DFT results

compound & functional & result \\
\hline
gas-phase protolysis Ti(N(CH3)2)2Cl2 + HI → Ti(N(CH3)2)Cl2I + HN(CH3)2 & ωB97X-D3(BJ) & Ti-I distance (new bond in the first product) 2.55 Å; Ti-I Mayer bond order (new bond in the first product) 1.14; Hirshfeld charge on the Ti in the first product 0.38 e; H-N distance (new bond in the second product) 1.01 Å; H-N Mayer bond order (new bond in the second product) 0.98 \\
gas-phase ligand-exchange reaction TiH2I2 + BH3 → TiH3I + BH2I & ωB97X-D3(BJ) & Ti-I distance (reacting bond in the first reactant) 2.50 Å; Ti-I Mayer bond order (reacting bond in the first reactant) 1.24; Hirshfeld charge on the Ti in the first reactant 0.34 e; B-H distance (reacting bond in the second reactant) 1.20 Å; B-H Mayer bond order (reacting bond in the second reactant) 0.98; Hirshfeld charge on the B in the second reactant 0.18 e \\